Simulation summary

W (110), bare, SiH3(NSi2H6) adsorbed on a full inhibitor layer of aniline (bound by aniline → C6H6N* + ½ H2; 2.7 per nm²), 1.48 nm² surface unit cell, gas-phase pressure of 10 Pa / transition-state theory on optB88-vdW//r2SCAN+rVV10 (remark: not checked against measurements; it binds more strongly between the inhibitors; with estimated vibrations) / base-10 logarithm of the equilibrium fractional coverage of the intact adsorbate at 250 °C, without reactions: -5.2
bare Ru(0001), bis(cyclopentadienyl)dimethylhafnium adsorbed on a full inhibitor layer of 3-hexyne (bound by hexyne → C6H9* + ½ H2; 3.2 per nm²), 1.57 nm² cell, gas at 10 Pa / transition-state theory on rev-vdW-DF2//r2SCAN+rVV10 (remark: not checked against measurements; with estimated vibrations) / base-10 logarithm of the equilibrium fractional coverage of the intact adsorbate at 250 °C, without reactions: -9.2
bare TiN(100), bis(ethylcyclopentadienyl)ruthenium adsorbed on a full inhibitor layer of (dimethylamino)dimethyl(octyl)silane (bound by SiMe2(nOct)(NMe2) → SiC12H28N* + ½ H2; 1.1 per nm²), less one molecule per cell,, 1.78 nm² cell, gas at 10 Pa / transition-state theory on rev-vdW-DF2//r2SCAN+rVV10 (remark: not checked against measurements; its electronic state is in doubt; with estimated vibrations) / base-10 logarithm of the equilibrium fractional coverage of the intact adsorbate at 250 °C, without reactions: -4.7
amorphous HfO2 with 6.7 OH/nm², tetrakis(dimethylamido)hafnium adsorbed on a full inhibitor layer of 1-hexyne (bound by BuCCH + OH* → C6H9* + H2O; 5.0 per nm²), less one molecule per cell,, 1.19 nm² surface unit cell, gas-phase pressure of 10 Pa / transition-state theory on HSE06-D3(BJ)//r2SCAN+rVV10 (remark: not checked against measurements; one patch of a glass that a learned potential made; with estimated vibrations) / base-10 logarithm of the equilibrium fractional coverage of the intact adsorbate at 250 °C, without reactions: -8.1
methylated amorphous SiO2 with 2.8 × 10¹⁴ Si-CH3/cm² and 1.4 × 10¹⁴ OH/cm² (SiOCH model), H2 adsorbed on a full inhibitor layer of butanoic acid (bound by nPrCOOH + OH* → C4H7O2* + H2O; 0.7 per nm²), 1.45 nm² surface unit cell, gas-phase pressure of 10 Pa / transition-state theory on ωB97M-V//r2SCAN+rVV10 (remark: r2SCAN+rVV10 missed its lab check on layers' densities and losses; one patch of a glass that a learned potential made; the slab may have a lower form) / base-10 logarithm of the equilibrium fractional coverage of the intact adsorbate at 250 °C, without reactions: -6.7
Cu (111), bare, tricarbonyl(trimethylenemethane)ruthenium adsorbed on a full inhibitor layer of 2,2,6,6-tetramethyl-3,5-heptanedione (enol) (bound by Hthd → C11H19O2* + ½ H2; 1.3 per nm²), 1.48 nm² surface unit cell, gas-phase pressure of 10 Pa / transition-state theory on optB88-vdW//r2SCAN+rVV10 (remark: not checked against measurements; the inhibitors move aside, over an unknown barrier; with estimated vibrations) / base-10 logarithm of the equilibrium fractional coverage of the intact adsorbate at 250 °C, without reactions: -11.1